Task: estimate the r2SCAN+rVV10 result for rhombohedral terbium platinum iodide Tb7PtI12 (R-3).
Answer: E_f -1.52 eV atom⁻¹

Task: estimate the r2SCAN+U result for orthorhombic calcium copper oxide CaCu2O3 (Cmmm).
Answer: E_f -1.61 eV atom⁻¹